Relaxed structures from a DFT study of these cases:
- an O vacancy with added N near the interface of amorphous Al2O3 on amorphous InGa3Zn2O8
- an O vacancy near the interface of amorphous Al2O3 on amorphous InGa3Zn2O8

They can include metastable forms and reference structures, such as a clean host or a free molecule. Learned potentials proposed many of the starting structures, and made any amorphous part.

A periodic cell (Al52Ga30In10O158Zn20), relaxed in r2SCAN:
270
Lattice="11 0 0 0 11 0 0 0 25.3497" pbc="T T T"
Ga 8.446 3.885 0.149
O 7.932 9.432 0.181
O 0.419 9.934 0.284
In 2.564 3.851 0.417
O 5.603 7.14 0.641
Zn 7.597 0.384 0.702
Zn 3.708 0.644 0.724
Ga 5.646 5.189 0.904
O 9.09 5.488 0.93
Ga 9.68 9.164 0.853
Ga 3.545 7.315 1.027
O 5.852 3.193 1.173
In 0.093 6.222 1.155
O 1.631 7.74 1.207
O 3.758 5.365 1.34
O 9.034 2.843 1.559
O 3.095 2.275 1.697
Zn 10.977 2.901 1.676
O 0.456 1.032 1.761
O 3.437 10.081 1.82
Zn 1.566 9.719 1.922
O 9.116 10.597 2.084
O 6.403 0.476 2.248
O 9.98 7.857 2.221
O 0.853 4.516 2.267
Zn 8.427 6.476 2.461
Ga 6.118 2.222 2.68
O 7.322 8.046 2.713
O 6.089 5.44 2.752
O 4.064 7.728 2.822
Ga 10.379 0.434 3.171
Zn 8.845 3.65 3.269
Zn 4.373 4.7 3.348
Ga 5.797 7.241 3.256
In 7.452 10.007 3.37
Ga 2.921 2.013 3.489
O 0.511 9.891 3.625
Ga 4.024 9.863 3.552
O 4.688 2.755 3.871
O 0.978 6.793 3.874
Ga 10.74 8.161 3.879
O 7.291 2.687 4.032
Ga 1.247 4.885 4.031
O 8.884 5.383 4.02
O 3.06 0.373 4.223
O 9.996 1.982 4.18
Zn 2.777 7.261 4.309
O 5.657 9.653 4.358
O 1.829 3.051 4.499
O 3.172 5.36 4.731
O 8.726 10.777 4.876
O 5.921 7.035 5.121
O 3.277 8.887 5.107
Ga 8.265 1.578 5.221
Zn 1.843 10.254 5.189
O 9.892 8.05 5.467
Ga 5.5 2.698 5.612
In 7.565 5.577 5.593
O 0.442 4.741 5.719
Zn 10.609 2.984 5.824
Ga 5.267 8.778 6.031
O 6.58 1.261 6.105
O 5.908 4.43 6.055
Zn 4.617 5.944 6.287
Zn 10.562 6.361 6.368
In 2.356 3.894 6.48
O 8.823 2.756 6.558
In 9.07 9.578 6.635
O 3.97 2.505 6.716
O 0.627 10.226 6.653
O 7.013 9.17 6.993
O 4.672 10.356 7.035
O 8.836 5.986 7.132
O 0.87 2.584 7.41
O 4.775 7.584 7.44
Ga 6.44 10.917 7.443
O 1.011 6.945 7.498
Zn 1.242 0.712 7.642
O 3.416 5.209 7.756
Ga 0.829 8.711 7.756
O 8.457 0.201 8.068
Ga 4.223 1.831 8.393
In 7.853 2.386 8.414
O 10.11 9.049 8.507
Ga 3.855 9.876 8.633
O 5.965 1.282 8.747
O 2.383 8.852 8.707
O 2.911 0.579 8.761
Zn 2.553 6.808 8.824
Zn 8.993 5.317 8.881
O 6.485 4.27 9
In 6.099 7.762 9.024
Ga 0.166 2.862 9.138
Ga 4.689 4.777 9.057
O 9.44 3.434 9.433
O 7.1 5.584 9.399
O 0.065 0.943 9.514
O 4.062 3.153 9.681
O 5.374 9.701 9.68
Ga 9.409 10.976 9.737
O 1.371 4.051 9.872
O 4.49 6.392 9.966
Ga 9.48 8.12 9.989
O 7.701 7.933 10.212
Zn 1.675 0.144 10.327
O 9.868 6.364 10.302
O 8.105 1.127 10.525
Zn 6.215 0.283 10.571
O 1.813 6.938 10.722
Ga 2.74 3.361 10.942
O 9.876 9.635 11.063
O 2.723 9.859 11.214
In 0.448 5.457 11.259
O 2.225 1.699 11.503
Zn 7.752 6.291 11.544
In 9.049 2.628 11.712
Ga 4.319 6.394 11.829
Ga 2.039 8.331 11.909
O 5.204 1.02 12.072
O 10.864 3.576 12.099
O 3.453 4.668 12.059
O 8.125 4.487 12.161
O 6.012 6.91 12.34
Zn 3.569 0.121 12.45
O 10.188 1.055 12.852
Ga 0.965 1.445 12.875
Ga 9.786 9.154 12.902
O 3.419 7.568 12.97
O 8.488 7.829 12.989
O 0.551 8.362 13.075
Ga 6.108 1.859 13.41
O 0.573 5.665 13.357
Ga 6.728 8.226 13.501
O 1.929 10.999 13.528
O 7.952 2.115 13.637
O 5.928 3.674 13.692
Zn 4.061 4.118 13.771
Al 7.769 4.111 13.844
O 6.56 10.03 13.772
Al 0.098 4.062 13.88
O 1.328 2.775 14.028
Al 0.672 7.088 14.329
O 9.692 10.042 14.512
Ga 9.387 0.952 14.621
O 9.478 4.007 14.621
O 7.468 5.616 14.817
Al 3.733 7.538 14.811
O 4.181 5.726 14.986
O 5.482 1.356 15.131
O 5.758 7.624 15.074
O 3.399 9.325 15.119
Al 2.024 10.47 15.177
O 2.092 6.848 15.288
Al 6.463 10.844 15.306
O 10.337 7.29 15.417
O 3.287 3.442 15.519
Al 5.849 5.809 15.631
Al 8.76 6.509 15.74
Al 1.493 2.527 15.817
Al 2.527 5.16 15.846
O 8.037 0.399 15.932
O 10.543 1.917 15.902
O 0.829 4.311 15.851
Al 9.963 9.006 16.002
O 2.317 0.968 16.052
O 8.271 8.229 16.113
O 0.707 9.657 16.069
Al 4.801 2.71 16.171
Al 9.816 3.572 16.398
O 5.82 4.147 16.494
O 5.768 9.815 16.531
Al 6.605 8.225 16.747
Al 4.108 9.372 16.758
O 9.024 5.201 16.947
O 8.127 2.89 16.983
O 4.119 7.658 17.026
O 6.713 6.387 17.191
Al 7.349 4.448 17.37
Al 8.029 1.228 17.498
O 2.651 5.321 17.592
O 4.383 1.964 17.677
O 2.96 10.219 17.666
O 1.627 2.596 17.767
Al 1.212 9.639 17.793
Al 2.762 1.048 17.919
O 10.276 9.14 18.128
O 10.401 3.494 18.2
Al 2.948 6.986 18.151
Al 1.291 4.358 18.348
O 1.492 7.974 18.256
O 6.612 0.626 18.351
O 9.449 0.846 18.491
Al 0.013 1.832 18.537
O 6.938 8.556 18.475
O 0.988 0.24 18.585
O 0.222 5.75 18.601
Al 9.559 5.079 18.949
Al 7.346 6.859 18.938
Al 10.847 7.454 18.974
O 7.601 4.798 19.092
O 9.092 6.885 19.095
Al 5.223 1.572 19.223
Al 6.482 10.075 19.398
Al 9.572 10.286 19.361
O 4.826 9.367 19.65
O 3.476 0.959 19.691
O 3.577 6.814 19.77
O 6.076 2.912 20.136
O 2.027 4.257 20.051
O 6.075 6.46 20.111
O 0.592 1.931 20.248
O 8.075 10.106 20.231
Al 1.123 0.186 20.477
Al 6.263 4.709 20.52
O 5.799 0.466 20.635
Al 5.024 7.85 20.637
O 2.219 9.758 20.589
O 9.901 4.719 20.674
O 0.288 7.518 20.696
Al 3.9 10.487 20.688
Al 3.069 5.509 20.814
O 10.566 10.371 20.786
Al 1.468 3.041 21.232
O 4.495 4.609 21.375
Al 6.687 1.804 21.48
Al 0.17 5.834 21.541
Al 1.858 8.166 21.527
O 6.373 8.615 21.613
O 8.377 2.334 21.927
O 1.931 6.273 21.913
O 3.721 8.219 21.888
Al 7.749 9.582 21.896
O 7.324 4.881 22.016
Al 8.986 4.171 22.105
O 1.159 0.442 22.281
O 2.836 2.469 22.265
O 0.584 4.013 22.363
O 4.051 10.931 22.501
Al 10.777 10.202 22.597
Al 4.272 3.424 22.667
O 9.248 9.068 22.712
O 7.246 0.12 22.84
O 5.749 2.465 22.845
O 9.934 6.025 22.809
O 0.993 8.873 23.036
Al 2.636 0.845 23.056
Al 8.611 1.394 23.445
Al 6.727 5.796 23.417
O 5.14 6.379 23.371
Al 9.392 7.486 23.548
Al 4.362 7.904 23.474
Al 5.524 10.8 23.524
O 10.098 0.49 23.89
O 9.409 3.684 23.869
Al 0.165 4.002 24.033
O 7.713 7.144 24.048
O 5.514 9.145 24.158
O 4.18 3.533 24.434
O 3.047 7.982 24.647
O 2.263 0.596 24.725
O 7.643 1.95 24.834
Al 5.822 2.59 24.753
O 6.779 4.589 24.78
Al 1.243 8.428 24.773
O 5.259 0.855 24.914
O 1.096 5.186 24.942
O 10.449 7.763 24.95
O 0.649 2.635 25.069
Al 6.715 8.222 25.091
Al 0.546 0.785 25.246
